First-principles data

According to r2SCAN meta-GGA, Ag2CuSiSe4 in I-4 has a heat of formation of -0.29 eV per atom. According to r2SCAN meta-GGA, triclinic Gd2Mn3Sb4S12 in P-1, triclinic has a C44 of 27.5 GPa, a C55 of 21.4 GPa, a C66 of 27.8 GPa, a C14 of 1.7 GPa, a C15 of -11.0 GPa and a C16 of -4.5 GPa. According to r2SCAN meta-GGA, orthorhombic Fe5Ge in Cmmm, orthorhombic has a Fermi-level DOS projected onto Fe 3d orbitals (per eV per Fe atom) of 0.52, a Fermi-level DOS projected onto Ge 4s orbitals (per eV per Ge atom) of 0.046 and a Fermi-level DOS projected onto Ge 4p orbitals (per eV per Ge atom) of 0.24. At the r2SCAN meta-GGA level, monoclinic K3CuF6 in P2_1/c, monoclinic shows a net magnetization of 0.00 μB/atom.